Calculated properties

alpha-quartz silica, H at an interstitial site adjacent to Sn on the Si site, net spin 0 μB at charge +1 and 1 μB at charge 0 by DFT-HSE06 (remark: such values missed their lab check) => FWHM at 0 K of the luminescence from hole capture by a centre of charge 0 0.58 eV
Ru (ruthenium) (Fm-3m), under a constant hydrostatic pressure of 8 GPa, in shear on (111) along [11-2], other stresses relaxed, stress and strain counted from the hydrostatic state by DFT-r2SCAN (remark: past the first instability in r2SCAN) => Ru–Ru distance for the most elongated Ru–Ru neighbor pair under 10.5% shear strain 2.789 Å, Ru–Ru distance for the most elongated Ru–Ru neighbor pair under 14% shear strain 2.840 Å, Ru–Ru distance for the most elongated Ru–Ru neighbor pair under 17.5% shear strain 2.893 Å, Ru–Ru distance for the most elongated Ru–Ru neighbor pair under 21% shear strain 2.948 Å, Ru–Ru distance for the most elongated Ru–Ru neighbor pair under 24.5% shear strain 3.004 Å